Simulation summary

m-hafnium oxide, Ta_Hf-N_O pair, in its lowest form at each charge by HSE06 (remark: the pair may not be bound; the supercell may bias an open shell's anisotropy; not checked against measurements) => rate of change of the formation energy with equibiaxial tensile strain in (001), charge +3, Fermi level at the top of the valence band 59 meV/%, dE_f/dε (uniaxial stress ∥ [100], tensile ε > 0, q = +3, EF = E_VBM) 56 meV/%
α-cristobalite SiO2(101) with 4.9 single silanols per nm², reaction O-SiH(NMe2)2* + OH → O-SiH(NMe2)(OH)* + NMe2 (ligand's substitution by a radical; following O-H* + SiH(NMe2)3 → O-SiH(NMe2)2* + HNMe2; the grafted Si is bonded to one O of the surface), 1.63 nm² cell by transition-state theory on r2SCAN+rVV10 (remark: not checked against measurements; a higher saddle may lie on the way; an electron probably moves, or a bond changes, on adsorption; the products lie above the transition state; the surface has already gained unpaired spins) => log_10 k(100 °C) for barrier crossing by the adsorbed reactant (k in s⁻¹) 10.3, log_10 k(200 °C) for barrier crossing by the adsorbed reactant (k in s⁻¹) 10.9, log_10 k(300 °C) for barrier crossing by the adsorbed reactant (k in s⁻¹) 11.3, log_10 k(400 °C) for barrier crossing by the adsorbed reactant (k in s⁻¹) 11.6